Simulation summary

compound  space group  case  theory  remark  result
HfMoS3Te  P3m1  -  rVV10  without LO-TO splitting  highest phonon wavenumber at q = 0 (without LO–TO splitting) 369 cm^-1
SrZn2O3  Cmmm, orthorhombic  -  DFT-HSE06  doubtful  hole effective mass (harmonic mean over directions) 0.841 m_0
Si5C3  R3m, rhombohedral  +2% uniaxial strain along [0001], other dimensions held  HSE12s  -  computed energy gap 0.00 eV
Cd2ZnSe2Te  I-4m2, tetragonal  -  DFT-r2SCAN  -  hole effective mass (harmonic mean over directions) 0.232 m_0
K2OsO2BrCl3  Fmm2, orthorhombic  -  RS-DDH  -  computed energy gap 5.01 eV
In3B3As4Sb2  P3m1, trigonal  -  PET-OMat-S (machine-learned potential)  without LO-TO splitting  highest phonon wavenumber at q = 0 (without LO–TO splitting) 585 cm^-1
BFCl2  Cmcm, orthorhombic  at 3 GPa  rVV10  -  computed energy gap 4.66 eV
Y2ScGaN4  Pmmm, orthorhombic  -  LAK  -  computed minimum vertical band gap 1.115 eV